DFT results

W (space group Im-3m), kink in the [1-11]-directed step bounding the (110) terrace, unreconstructed, from the vicinal (13 11 -4) surface with kinks 9.1 Å apart and terraces 9.3 Å wide, for the W atom with 13 neighbours within 3.28 Å by PBEsol => z − z_bulk (z along the outward normal of the vicinal surface) 0.08 angstrom, average bond length change relative to bulk -0.4 %, centroid of the occupied d-projected DOS with respect to EF -2.79 eV